Computed values

We ran RS-DDH on a Nb(Zr) center (next to 4 S and 2 Se) in monoclinic ZrSSe [No. 6] (1-in-8 replacement) (remark: doubtful) and found that its total spin magnetic moment of the cell is 1 Bohr magnetons and its largest single-site spin moment (m_max) is 0.529 Bohr magnetons.

When As substituting for N in Ca2NiN2 [I4/mmm] (1 in 12) is calculated with r²SCAN+rVV10, the total spin magnetic moment of the cell is 0.000 Bohr magnetons and the largest single-site spin moment (m_max) is 1.124 Bohr magnetons.

When a neutral V(Ba) center in monoclinic ThBaK2S4 [No. 10] (32 atoms per supercell) is calculated with DFT (PBEsol) (remark: doubtful: the moment doesn't fit the electron count, so bands are partly filled on this k-mesh), the total spin magnetic moment of the cell is 1.834 Bohr magnetons and the largest single-site spin moment (m_max) is 0.221 Bohr magnetons.

We ran DFT (PBEsol) on a neutral V(Zr) center in monoclinic WZrBaN4 [No. 11] (28 atoms per supercell) (remark: doubtful: the cell isn't fully relaxed) and found that its total spin magnetic moment of the cell is 0.000 Bohr magnetons and its largest single-site spin moment (m_max) is 0.357 Bohr magnetons.